Within DFT-r2SCAN, a neutral chromium vacancy (6-fold site) in a sheet of Cr₃AlO₄Cl₄ (24-atom cell, from the pure elements) (remark: doubtful: it includes the strain energy of another functional's geometry) is found to have a formation energy of 6.42 eV.

SnSiO₄ [#7] was studied in SCAN, where its electron effective mass equals 0.59 electron masses.

Within PET-OMat-S (machine-learned potential), Hf₅ZrTiN₇ [#160] is found to have an elastic constant C44 of 167.4 GPa and a Poisson's ratio (Hill average) of 0.265.

The (11-20) surface of Au₂AlSn [#187] (4.1 Å film) was studied in DFT-PBEsol, where its density of states within about 0.2 eV of the Fermi level equals 0.406 states/eV per atom.

A sheet of Bi3SbTe6 [Cm] (2 layers) was studied in PBE0@PBE, where its electron affinity equals 4.00 eV.

The (10-10) surface of Pb₄S₃Se [#166] (3.7 Å film) was studied in DFT-PBE, where its mean distance to the nearest neighbour equals 2.683 Å, its distance between the film's outermost nuclei equals 3.288 Å and its shortest distance between two atoms equals 2.539 Å.

Aluminum on the germanium site (site 5 of 5) in Sn₃Ge₅CSi₃ [#156] (20% Al) was studied in rev-vdW-DF2, where its lattice constant a equals 3.998 Å, its lattice constant c equals 20.17 Å and its change in volume per atom equals 1.447 %.

Within r²SCAN+D3(BJ), a freestanding sheet of TiSn₂S₆ [#12] (1 layer) is found to have an ionization energy of 6.74 eV.

In the lab, WO2 (P21/c) shows a work function of 4.95 eV. The (001) surface of rutile WO₂ [#136] (5.3 Å film) was studied in DFT-PBE, where its work function equals 3.64 eV.

Bromine on the selenium site (next to 1 Hg and 3 Mg) in MgHgSe₂ [#160] (1 in 14) was studied in DFT-PBEsol, where its substitution energy equals 0.12 eV.

Within DFT-r2SCAN, Ta4Fe4Bi3Sb [P-43m] is found to have a volume of 18.1 Å³ per atom.

Within DFT-PBEsol, a sheet of Mo3WSe8 is found to have an ionization energy of 5.30 eV.

The (10-10) surface of Al₅GaN₆ [#157] (14.1 Å film) was studied in PBEsol+D3 (remark: doubtful: it includes the strain energy of another functional's geometry), where its surface energy equals 2.68 J/m².

ZrTiSi₄ [#38] was studied in DFT-PBE, where its density of states within about 0.4 eV of the Fermi level equals 0.286 states/eV per atom.

Al substituting for Ge in GeSi2O6 [C2] (1 in 4) was studied in DFT-HSE06, where its calculated widest gap near the Fermi level equals 5.664 eV, its calculated gap between filled and empty levels equals 0.602 eV, its net spin moment of the cell equals 1 μB and its largest spin moment on one atom equals 0.250 μB.

Within DFT-PBE, the (11-20) surface of In₂GaAsSb₂ [#156] (4.4 Å film) (remark: doubtful: it includes the strain energy of another functional's geometry) is found to have a surface energy of 0.30 J/m².

The (10-10) surface of CoNi [#166] (5.6 Å film) was studied in DFT-PBEsol, where its work function equals 4.81 eV.

RhCu₂ [#139] was studied in DFT-PBEsol, where its density of states within about 0.2 eV of the Fermi level equals 1.034 states/eV per atom and its mean Fermi velocity equals 3.276 10⁵ m/s.

Within DFT-PBE, Cu2InAlO4 [P-3m1] is found to have a lattice constant a of 3.111 Å and a lattice constant c of 11.67 Å.

Within r²SCAN+D3(BJ), Sb₆SSe₄Te₄ [#8] is found to have a mean spacing of the layers of 9.967 Å.

The (11-20) surface of ferroelectric LiNbO₃ [#161] (7.7 Å film) was studied in DFT-PBEsol, where its ionization energy equals 7.20 eV.

Within DFT-PBEsol, BaCa2F6 [P-3m1] (remark: doubtful) is found to have a hole mass (harmonic mean over directions) of 3.300 m_e.

TlGaSSe [#156] was studied in PBE+D3(BJ), where its lattice constant a equals 3.875 Å and its lattice constant c equals 15.95 Å.

A freestanding sheet of InTe was studied in DFT-PBE, where its electron affinity equals 3.73 eV.